{"formula": "LaBiSe₃", "sg": "Pnma", "xc": "r2SCAN", "net magnetic moment [μB/atom]": 0.0}
{"formula": "LiScS₂", "sg": "P3̄m1", "xc": "r²SCAN+rVV10", "net magnetic moment [μB/atom]": 0.0}
{"formula": "GaSe (gallium(II) selenide)", "sg": "P3m1", "xc": "r²SCAN+D4", "net magnetic moment [μB/atom]": 0.0}
{"formula": "Rb₂Te₂", "sg": "Pbam", "xc": "r²SCAN+rVV10", "net magnetic moment [μB/atom]": 0.0}
{"formula": "NbSiP", "sg": "P4/nmm", "xc": "r2SCAN", "net magnetic moment [μB/atom]": 0.0}
{"formula": "ZnBe₂S₃", "sg": "Pmn2₁", "xc": "r2SCAN", "net magnetic moment [μB/atom]": 0.0}
{"formula": "CuI (cuprous iodide)", "sg": "Cmcm", "xc": "r²SCAN+rVV10", "net magnetic moment [μB/atom]": 0.0}
{"formula": "Cu3Cd2Zn", "sg": "R-3m", "xc": "r2SCAN", "net magnetic moment [μB/atom]": 0.0}
{"formula": "SrC₄O₄ (strontium squarate)", "sg": "I4/mcm", "xc": "r2SCAN", "net magnetic moment [μB/atom]": 0.0}
{"formula": "BaAg₂SiSe₄", "sg": "I4̄2m", "xc": "r²SCAN+rVV10", "net magnetic moment [μB/atom]": 0.0}
{"formula": "ZrReH₆", "sg": "R3m", "xc": "r2SCAN", "remark": "the magnetic order is undecided", "net magnetic moment [μB/atom]": 0.1}
{"formula": "ScGa(CN₂)₃", "sg": "P6̄c2", "xc": "r2SCAN", "net magnetic moment [μB/atom]": 0.0}
{"formula": "K₂Mg(TeO₃)₂", "sg": "R3̄m", "xc": "r²SCANh", "net magnetic moment [μB/atom]": 0.0}
{"formula": "Sb₂Se₂S", "sg": "R3̄m", "xc": "r²SCAN+rVV10", "net magnetic moment [μB/atom]": 0.0}
{"formula": "AlB2-type zirconium diboride", "sg": "P6/mmm", "xc": "r2SCAN", "net magnetic moment [μB/atom]": 0.0}
{"formula": "CaSn₂N₂", "sg": "P3̄m1", "xc": "r2SCAN", "net magnetic moment [μB/atom]": 0.0}
{"formula": "Au4P2S6", "sg": "C2/m", "xc": "r²SCAN+D4", "net magnetic moment [μB/atom]": 0.0}
{"formula": "Mg₂Ti₃CuBi₃", "sg": "P6₃/mcm", "xc": "r²SCAN+rVV10", "net magnetic moment [μB/atom]": 0.0}
{"formula": "CsNi₃HgS₂", "sg": "R3̄m", "xc": "r2SCAN", "net magnetic moment [μB/atom]": 0.0}
{"formula": "Ba₂ZnGeSi₂", "sg": "Imm2", "xc": "r²SCAN+rVV10", "net magnetic moment [μB/atom]": 0.0}
{"formula": "TaO₂Cl (tantalum dioxychloride)", "sg": "Cmcm", "xc": "r2SCAN", "net magnetic moment [μB/atom]": 0.0}
{"formula": "SrAl₂Si₂O₈ (strontium aluminosilicate)", "sg": "P3̄", "xc": "r2SCAN", "net magnetic moment [μB/atom]": 0.0}
{"formula": "ZrNiIn", "sg": "P6̄2m", "xc": "r²SCAN+rVV10", "net magnetic moment [μB/atom]": 0.0}
{"formula": "LuH₃ (lutetium trihydride)", "sg": "Fm3̄m", "xc": "r2SCAN", "net magnetic moment [μB/atom]": 0.0}
{"formula": "K₂ZnTiSe₄", "sg": "C2", "xc": "r²SCAN+rVV10", "net magnetic moment [μB/atom]": 0.0}
{"formula": "Ba₂PtTiO₆", "sg": "Fm3̄m", "xc": "r2SCAN", "net magnetic moment [μB/atom]": 0.0}
{"formula": "RbIn(OH)₄", "sg": "C2", "xc": "PBEsol", "net magnetic moment [μB/atom]": 0.0}
{"formula": "Hg4[B3O5(OH)]2·H2O", "sg": "P1", "xc": "r2SCAN", "net magnetic moment [μB/atom]": 0.0}
{"formula": "LiAu₂Sn", "sg": "Fm3̄m", "xc": "r2SCAN", "net magnetic moment [μB/atom]": 0.0}
{"formula": "NaLi2BO3", "sg": "Imm2", "xc": "r2SCAN", "net magnetic moment [μB/atom]": 0.0}
{"formula": "LiAuO₂", "sg": "C2/m", "xc": "r2SCAN", "net magnetic moment [μB/atom]": 0.0}
{"formula": "NaOH·H₂O", "sg": "Pc", "xc": "rev-vdW-DF2", "net magnetic moment [μB/atom]": 0.0}